## monoclinic Cr₃CsO₈ (No. 12)
r2SCAN meta-GGA results
crystallographic density D_x: 3.48 g/cm^3
energy relative to the most stable decomposition products: -41 meV atom⁻¹
cohesive energy: 4.90 eV atom⁻¹